First-principles data

Crystal & Space group & Method & Result \\
\hline
rhombohedral K1 Se2 Sm1 & R$\bar{3}$m & r2SCAN+rVV10 & root-mean-square displacement of K along one axis at 298 K 0.126 Å; root-mean-square displacement of Sm along one axis at 298 K 0.093 Å; root-mean-square displacement of Se along one axis at 298 K 0.097 Å \\
rhombohedral B6 Ca1 Hf1 O18 Sr6 & R$\bar{3}$ & HSE06 & optical permittivity ε$_{opt}$ 2.94; optical index n 1.71; birefringence δ 0.020; sub-bandgap reflectance 0.069; optical polarizability 38.1 Å³ per formula unit \\